Simulation summary

| compound | symmetry | case | experimental value | theory | result |
|---|---|---|---|---|---|
| stannite Cu2HgGeS4 | #121 | - | Cu2HgGeS4 (high-temperature orthorhombic, Pmn21): band gap = 1.6 eV | LAK | theoretical widest gap near the Fermi level 0.538 eV; theoretical gap between filled and empty levels 0.538 eV |
| Ti2Fe | #139 | (110)-oriented surface, 12.5 Å film | - | LDA | density of states within about 0.2 eV of the Fermi level 0.969 states/eV per atom |